Computed values

- MgF2 (Fd-3m): r2SCAN+rVV10 mass density 1.31 g/cm³, E_hull (compound itself excluded from the hull) 285 meV atom⁻¹, cohesive energy per atom 4.78 eV per atom; vs lab value: MgF2 (P42/mnm): cohesive energy 4.91 eV per atom (heats of formation); MgF2 (sellaite, rutile type, P42/mnm): density 3.177 g/cm³ (291 K, X-ray diffraction)
- CsRh4Ge3 (R-3m, rhombohedral): r2SCAN+rVV10 mass density 7.59 g/cm³, E_hull (compound itself excluded from the hull) 155 meV atom⁻¹, cohesive energy per atom 4.86 eV per atom, DOS at EF 0.52 per eV per atom
- Ba2La2Bi3 (P1, triclinic): r2SCAN+rVV10 mass density 7.37 g/cm³, E_hull (compound itself excluded from the hull) 41 meV atom⁻¹, cohesive energy per atom 4.11 eV per atom, DOS at EF 0.44 per eV per atom
- CoNi3As4 (Pmma, orthorhombic): DFT-r2SCAN mass density 7.97 g/cm³, E_hull (compound itself excluded from the hull) 36 meV atom⁻¹, cohesive energy per atom 4.03 eV per atom, DOS at EF 0.53 per eV per atom
- MgBe2Ga2N4 (P-3m1): DFT-r2SCAN mass density 4.75 g/cm³, cohesive energy per atom 4.65 eV per atom
- EuErRuH6 (F-43m, cubic): DFT-r2SCAN mass density 7.59 g/cm³, E_hull (compound itself excluded from the hull) 62 meV atom⁻¹, DOS at EF 0.27 per eV per atom
- ordered CdTe0.5S0.5 (P3m1, trigonal): r2SCAN+rVV10 mass density 5.39 g/cm³, E_hull (compound itself excluded from the hull) 52 meV atom⁻¹, cohesive energy per atom 2.66 eV per atom
- Cu3Ta6WO19 (P63/m, hexagonal): DFT-r2SCAN mass density 8.66 g/cm³, E_hull (compound itself excluded from the hull) 67 meV atom⁻¹, cohesive energy per atom 6.73 eV per atom
- tetragonal LiInO2: r2SCAN+rVV10 mass density 5.94 g/cm³, cohesive energy per atom 4.49 eV per atom
- Cu27Pb2Sn24Sb4 (C2/m, monoclinic): DFT-r2SCAN mass density 8.17 g/cm³, cohesive energy per atom 3.45 eV per atom, DOS at EF 0.35 per eV per atom
- Co3Ge2 (Pnma): DFT-PBEsol mass density 8.89 g/cm³, E_hull (compound itself excluded from the hull) 0 meV atom⁻¹, DOS at EF 0.80 per eV per atom
- LaZr35 (P-6m2, hexagonal): DFT-PBEsol mass density 6.78 g/cm³, E_hull (compound itself excluded from the hull) 18 meV atom⁻¹, DOS at EF 0.95 per eV per atom